Calculations on N2O adsorbate on NH2/NH-terminated β-Si3N4(0001) (6.0 NH2 nm⁻², 6.0 NH nm⁻²) (coverage 0.67 per nm², intact) with r2SCAN+rVV10 (remark: not checked against measurements) yield an adsorption energy E_ads (negative = exothermic) of -0.26 eV. Calculations on CF2 adsorbed on bare RuAl(110) (coverage 1.00 per nm², intact) with vdW-DF2 (remark: the same calculation in r2SCAN+rVV10 missed its lab check; at best metastable, as a reacted form is lower in r2SCAN+rVV10) yield an adsorption energy E_ads (negative = exothermic) of -2.28 eV. With optB88-vdW//rev-vdW-DF2, we obtain for AlF adsorbate on Al3Ti(110), Al-terminated (remark: the same calculation in rev-vdW-DF2 missed its lab check) an E_ads (negative if bound) of -1.77 eV and an E_f [reference phases: Al(s), HF(g), H2(g)] of -1.92 eV. With r2SCAN+rVV10//rev-vdW-DF2, we obtain for MoO2Br on Si-terminated hexagonal MoSi2(10-11) (remark: the same calculation in rev-vdW-DF2 missed its lab check) an E_ads (negative if bound) of -5.17 eV and a ΔE_form (ref. Mo(s), HBr(g), H2O(g), H2(g)) of -3.30 eV.